DFT-r2SCAN gives S on C's site next to interstitial N in 4H-SiC (space group P63mc) (4H polytype, charge +1, on the C site with 4 Si at 1.88 to 1.90 Å) (remark: such values missed their lab check; the frozen core may make Si's shifts 10 to 20% too large) an initial-state Si 2p binding-energy shift from the perfect crystal (one atom 3.8 Å from the defect's centre) of 0.23 eV.